[DFT (PBEsol)] CoAg5 (space group Cmmm, No. 65) (remark: not the ground state): DOS near EF (about ±0.2 eV) = 0.756 states/eV per atom, isotropic shear modulus μ (Hill approximation) = 37.97 GPa, Hill-averaged Young's modulus = 103.5 GPa, highest spin magnetic moment among all atomic sites = 1.719 μ_B, isotropic Poisson ratio (VRH) = 0.363, aggregate compressional wave velocity VP = 4.094 km s⁻¹
[MACE-MPA-0 (machine-learned potential)] Y4AgAu3Te2 (space group Imm2, No. 44): polycrystalline transverse sound velocity = 1.600 km s⁻¹, Debye temperature ΘD from the average sound velocity = 178.8 K
[MACE-MPA-0+D3(BJ) (machine-learned potential)] Hf2SnS2Se4 (space group P3m1): lowest q = 0 optical phonon frequency ν_opt (minus sign if imaginary) = 16.18 1/cm
[r2SCAN meta-GGA] TaAu3 (space group Pmmn): DOS near EF (about ±0.2 eV) = 0.306 states/eV per atom
[DFT (PBEsol)] KN3 (space group R-3m): c13 = 15.88 GPa, c33 = 50.05 GPa, c44 = 2.98 GPa, isotropic Poisson ratio (VRH) = 0.377, aggregate compressional wave velocity VP = 3.804 km s⁻¹, polycrystalline transverse sound velocity = 1.693 km s⁻¹
[G0W0+BSE] ScAlN2 (space group P3m1), -2.25% uniaxial strain along [11-20], other dimensions held: binding energy of the first direct exciton = 0.313 eV, energy of the lowest optically active exciton = 4.242 eV, n(589 nm) with excitonic effects = 2.491
[r2SCAN meta-GGA] GeHf2SiSb2 (space group P-4m2), on the lattice of GeNb2SiSb2: phonon-limited in-plane resistivity ρab at 300 K = 12.23 uOhm cm, phonon-limited electrical resistivity ρc at 300 K = 41.70 uOhm cm, electron-phonon coupling constant λ = 0.299, mean free path of electrons at 300 K = 11.70 nm
[r2SCANh] KCsLiVTe4 (space group I-4, No. 82): V/N = 39.3 Å3/atom